Simulation summary

Within r²SCAN+U, orthorhombic FeO(OH) [No. 43] is found to have a calculated band gap of 2.12 eV. Within HSE06, monoclinic LiAlSi2N4 [No. 7] is found to have a calculated band gap of 5.99 eV. Within PBE, Zr2Re3Ru [P63/mmc] is found to have a calculated band gap of 0.00 eV. half-Heusler NbFeBi [No. 216] was studied in HSE06, where its calculated band gap equals 1.41 eV.